Simulation summary

Formula & Case & Functional & Remark & Result \\
\hline
gaseous Ni(CO)4 & - & PBE0-D3(BJ) & - & d(Ni-C), centre to ligand 1.805 Å; IAO atomic charge at the Ni centre 0.69 e; QTAIM atomic charge q(Ni) at the central atom 0.49 e \\
MoNCl$_{2}$* → MoCl$_{2}$* + N* on the Mo/N-terminated β-Mo$_{2}$N(001) surface & - & rev-vdW-DF2 & this method puts whole depositions too far uphill & energy change of the surface reaction, each species adsorbed on its own -0.11 eV \\
solid Mn(CO)5I & molecular crystal, space group Cmcm, 2 formula units per primitive cell & PBE0-D4//rev-vdW-DF2 & the same calculation in rev-vdW-DF2 missed its lab check on differences between like compounds; melting and decomposition are ignored; this method overstates metal-organics' vapor pressures, on average over tenfold & log10 VP (Pa, -50 °C) -3.0; log10 VP (Pa, 0 °C) 0.4; log10 VP (Pa, 25 °C) 1.6; log10 VP (Pa, 50 °C) 2.7; sublimation temperature at 1 Torr vapor pressure 309 K \\
2H-MoTe2 (P63/mmc) with Ta on 12.5% of the Mo sites (1.6×10²¹ cm⁻³) & bulk layered crystal, periodic array of neutral dopants, at the undoped r2SCAN+rVV10 lattice, no spin-orbit coupling & LAK on r2SCAN+rVV10 geometries & the same calculation in HSE06 missed its lab check & theoretical ΔE$_{g}$ on doping (host-like band edges) -0.052 eV \\